crystal & space group & system & functional & remark & result \\
\hline
ordered W$_{0.5}$Mo$_{0.5}$Si$_{2}$ & P4/mmm & neutral silicon-on-molybdenum antisite defect (Si$_{\mathrm{Mo}}$), periodic cell with 24 atoms & optB88-vdW & - & density of states within about 0.4 eV of the Fermi level 0.290 states/eV per atom \\
AlB2-type yttrium diboride & - & neutral oxygen in an interstitial position (O$_{\mathrm{i}}$), periodic cell with 24 atoms & GGA-PBEsol & - & density of states within about 0.4 eV of the Fermi level 0.285 states/eV per atom \\
titanium vanadium oxide (Ti$_{3}$VO$_{8}$) & Cmmm & scandium substitutional on titanium (Sc$_{\mathrm{Ti}}$) (site 1 of 2), 1/6 substitution & vdW-DF-cx & doubtful & density of states within about 0.4 eV of the Fermi level 0.203 states/eV per atom; spin polarisation near the Fermi level 70.15 % \\
PbSiGe$_{2}$ & P3m1 & neutral germanium vacancy (V$_{\mathrm{Ge}}$) (next to 1 Pb and 3 Si), periodic cell with 32 atoms & LDA & - & density of states within about 0.4 eV of the Fermi level 0.287 states/eV per atom \\
Ag-Pb compound AgPb & Pm$\bar{3}$m & - & GGA-PBEsol & - & density of states within about 0.4 eV of the Fermi level 0.329 states/eV per atom; energy of mixing from Pb and Ag in the Im-3m structure 76.28 meV/atom \\
WSiC$_{2}$ & P3m1 & neutral silicon-on-tungsten antisite defect (Si$_{\mathrm{W}}$) (site 2 of 3), periodic cell with 48 atoms & r²SCAN & - & density of states within about 0.4 eV of the Fermi level 0.324 states/eV per atom \\
WTiSe$_{2}$Te$_{2}$ & P$\bar{6}$m2 & iodine substitutional on tellurium (I$_{\mathrm{Te}}$), 1/8 substitution & optB88-vdW & - & density of states within about 0.4 eV of the Fermi level 0.265 states/eV per atom \\
TaMoSSe$_{3}$ & P3m1 & bromine substitutional on sulfur (Br$_{\mathrm{S}}$), 1/4 substitution & r²SCAN & - & density of states within about 0.4 eV of the Fermi level 0.460 states/eV per atom \\
hafnium zirconium titanium nitride (HfZr$_{2}$TiN$_{4}$) & P4/mmm & neutral hafnium-on-titanium antisite defect (Hf$_{\mathrm{Ti}}$), periodic cell with 32 atoms & r²SCAN & - & density of states within about 0.4 eV of the Fermi level 0.336 states/eV per atom \\
ZrMo2 & I41/amd & Sc substituting for Zr, under -0.8% of biaxial strain in the (001) plane, 12.5% Sc & r²SCAN & - & density of states within about 0.4 eV of the Fermi level 0.623 states/eV per atom \\
yttrium titanium germanide (YTiGe) & P4/nmm & neutral yttrium-on-titanium antisite defect (Y$_{\mathrm{Ti}}$), periodic cell with 24 atoms & GGA-PBEsol & - & density of states within about 0.4 eV of the Fermi level 1.062 states/eV per atom \\
titanium vanadium carbide (Ti$_{5}$VC$_{6}$) & C2/m & - & r²SCAN & - & density of states within about 0.4 eV of the Fermi level 0.224 states/eV per atom \\
titanium nitride (Ti$_{8}$N$_{5}$) & P$\bar{4}$m2 & carbon substitutional on nitrogen (C$_{\mathrm{N}}$) (site 2 of 4), 1/10 substitution & GGA-PBEsol & - & density of states within about 0.4 eV of the Fermi level 0.540 states/eV per atom \\
rock-salt lanthanum monoselenide & Fm$\bar{3}$m & neutral lanthanum vacancy (V$_{\mathrm{La}}$), periodic cell with 32 atoms & GGA-PBE & - & density of states within about 0.4 eV of the Fermi level 0.570 states/eV per atom \\
TaReS$_{2}$Te$_{2}$ & Imm2 & - & r²SCAN & - & density of states within about 0.4 eV of the Fermi level 0.449 states/eV per atom \\
hafnium tantalum niobium carbide (HfTaNbC$_{3}$) & P3m1 & zirconium substitutional on niobium (Zr$_{\mathrm{Nb}}$), 1/4 substitution & r²SCAN & - & density of states within about 0.4 eV of the Fermi level 0.263 states/eV per atom \\